## MgTa3B8 [P6/mmm]
r2SCAN results
minimum unscreened plasma energy over polarizations: 4.18 eV
lowest bulk plasmon energy: 22.46 eV

## IrS4 [P21/c]
r²SCAN+rVV10 results
minimum unscreened plasma energy over polarizations: 1.35 eV

## BaPt3Au2 [P6/mmm]
r2SCAN results
minimum unscreened plasma energy over polarizations: 3.56 eV

## CoRhAs [Pnma]
r2SCAN results
minimum unscreened plasma energy over polarizations: 2.61 eV
lowest bulk plasmon energy: 22.83 eV
energy width ΔE of the hyperbolic window: 0.00 eV

## Ta8B11 [Imm2]
r2SCAN results
minimum unscreened plasma energy over polarizations: 3.83 eV
lowest bulk plasmon energy: 22.26 eV
energy width ΔE of the hyperbolic window: 0.00 eV

## Pt5B2 [C2/c]
r2SCAN results
minimum unscreened plasma energy over polarizations: 4.77 eV
lowest bulk plasmon energy: 21.73 eV